Simulation summary

Q: What does r2SCAN+rVV10//rev-vdW-DF2 give for the reaction H2O* + O* → 2 OH* on Al/Cu-terminated θ-CuAl2(101) (remark: the same calculation in rev-vdW-DF2 missed its lab check)?
A: The activation barrier from the separately adsorbed reactants is 0.09 eV.

Task: estimate the rev-vdW-DF2 result for Hf(MeCp)(CH3) adsorbed on Hf/N-terminated HfN(100) (remark: this method missed its lab check).
Answer: formation energy (against Hf(s), CH4(g) and H2(g)) 4.83 eV

Q: What does harmonic transition-state theory on r2SCAN+rVV10//rev-vdW-DF2 give for SiIN(C(CH3)(NCH(CH3)2))(CH(CH3)2)* → iPr-amd* + SiI* on Ni/Si-terminated NiSi(010) (axes b < a < c) (iPr-amd: N,N'-diisopropylacetamidinate) (remark: the same calculation in rev-vdW-DF2 missed its lab check on barriers; the surface itself rearranges; only an estimate, as no saddle converged)?
A: The log10 of the forward rate constant in s⁻¹ (200 °C) is 11.7, the log10 of the forward rate constant in s⁻¹ (300 °C) is 12.0, the log10 of the forward rate constant in s⁻¹ (400 °C) is 12.2 and the log10 of the backward rate constant in s⁻¹ (300 °C, per site at unit coverages) is 4.6.

Q: What does DD-PBE0 on HSE06 geometries give for a N_O-Nb_Zr pair in monoclinic ZrO2 [P2_1/c] (charge -1, spin 1/2, on the O site with 4 Zr at a mean 2.21 Å, about C1 symmetry, nucleus: O with 3 Zr at 2.13 to 2.25 Å and 1 Nb at 2.28 Å, 2.28 Å from the atom with the most spin)?
A: The isotropic ¹⁷O hyperfine coupling a is -1.27 MHz, the axial ¹⁷O hyperfine coupling b (A∥ = a + 2b) is -2.85 MHz, the quadrupole coupling eQVzz/h of ¹⁷O is 0.54 MHz and the net spin on the atom (in its Voronoi cell) is 0.023 electrons.